Ag4FeCo3O8 (R-3m) by PBE+U -> maximum site-projected spin moment 4.270 μ_B
Cs4BiVCl12 (P-3m1) by r2SCAN meta-GGA -> maximum site-projected spin moment 0.535 μ_B
NaNi₅F₁₂ (Cmmm, orthorhombic) by PBE+U -> maximum site-projected spin moment 1.830 μ_B
Cs2KFe2O4 (Cc) by r2SCAN meta-GGA -> maximum site-projected spin moment 3.940 μ_B
Ca₃ScFeO₆ (R-3c, rhombohedral) by PBE+U -> maximum site-projected spin moment 4.220 μ_B
HfWTiO₆ (Imm2, orthorhombic) by PBE+U (remark: doubtful: the run may have ended in a false, metastable or unconverged electronic or spin state) -> maximum site-projected spin moment 0.439 μ_B
Sr3ZrRuO7 (I4mm) by HSE06 hybrid DFT -> maximum site-projected spin moment 1.212 μ_B
CdCoF₄ (Cmmm, orthorhombic), strained +3% in shear between [001] and [100] by GGA-PBE -> maximum site-projected spin moment 2.853 μ_B
Sr₅V₃Mn₂O₁₅ (P-3m1, trigonal) by PBE+U -> maximum site-projected spin moment 3.960 μ_B
ZnTiFeO₄ (P4₁22, tetragonal) by r2SCAN meta-GGA -> maximum site-projected spin moment 3.610 μ_B
Cu4CoO3 (Ima2) by r2SCAN meta-GGA -> maximum site-projected spin moment 2.470 μ_B
CoNi₂OF₄ (Cmc2₁, orthorhombic) by PBE+U -> maximum site-projected spin moment 2.770 μ_B
BeNi₂O₄ (Fd-3m, cubic) by PBE+U -> maximum site-projected spin moment 1.440 μ_B
Mn₂SeTe (P2/m, monoclinic) by GGA-PBEsol -> maximum site-projected spin moment 4.243 μ_B
InCr₂Mn₃O₉ (P6₃cm, hexagonal) by PBE+U -> maximum site-projected spin moment 3.920 μ_B
La₁₁Fe₄In₉ (Cmmm, orthorhombic) by GGA-PBE -> maximum site-projected spin moment 1.940 μ_B